## Ta₂TeSe₃ (space group P-6m2)
HSE06 results
computed electronic band gap: 0.00 eV

## CoGa₂TeO₈ (space group Cmmm)
r2SCAN+U results
energy above the ground-state hull: 73 meV atom⁻¹
density: 6.27 g/cm3
E_form (SOC): -1.505 eV per atom

## CaY₂Cu₆ intermetallic (space group P6/mmm)
r2SCAN results
elastic constant C11: 120 GPa
elastic constant C12: 89.4 GPa
elastic constant C13: 56.8 GPa
elastic constant C33: 82.0 GPa
elastic constant C44: 20.2 GPa

## GaVO₂ (gallium vanadium oxide) (space group C2/m)
r2SCAN+U results
N(E_F): 0.055 per eV per atom